| formula | case | method | remark | titanium 2p3/2 electron binding energy below the Fermi level after calibration against a single experimental peak [eV] |
|---|---|---|---|---|
| bare C54-TiSi2(001) | surface Ti atom (bonded to 8 Si, and to Cl and Zr of the adsorbate; level with the adsorbate-free surface's top heavy atom; one of 2 alike) beside intact adsorbed ZrCl4, coverage 0.64 per nm² | r²SCAN ΔSCF on r²SCAN+rVV10 geometries | its lab check passed, but had no case like this; the thin slab distorts; the surface is metastable, as it has a lower form; partly dissociated, with a bond stretched by over 18%; its calibration, in a metal, may not carry over | 453.96 |